First-principles data

crystal & symmetry & functional & result \\
\hline
TlPaO$_3$ & Pm$\bar{3}$m & r2SCANh & ε(0) 41 \\
CsNiCuP$_2$ & P4/nmm & DFT-r2SCAN & a-axis plasma frequency 5.32 eV; plasma energy along the b direction 5.32 eV; unscreened plasma frequency along c 0.38 eV; ω$_p$,mid/ω$_p$,min 14.1 \\
MgAl$_2$SiP$_4$ & Pmc2$_1$ & DFT-HSE06 & calculated bandgap 2.5 eV \\
(001)-oriented SrBe$_2$B surface & Cmmm & r2SCAN+rVV10 & E$_{surf}$ 0.6 J m⁻² \\